{"compound": "AlInSe2", "space_group": "Cm", "method": "PBEsol", "unit-cell parameter a [Å]": 6.433, "b lattice parameter [Å]": 3.712, "c-axis lattice parameter [Å]": 7.858, "mass per unit volume [g/cm³]": 5.515, "mean nearest-neighbour distance [Å]": 2.721, "mean Al–neighbor distance (6 nearest neighbors) [Å]": 2.568}